DFT results

With r2SCAN, we obtain for N substituting for O together with added F near the amorphous SiO2/amorphous InGaZnO4 interface (structural model 2) (1.5 Å into the amorphous InGaZnO4 from interface 1) (remark: one site in one model; not checked against measurements) a binding energy (positive if bound) relative to interstitial F 7.0 Å into the amorphous InGaZnO4 (Fermi level at the CBM of amorphous InGaZnO4) of 0.49 eV.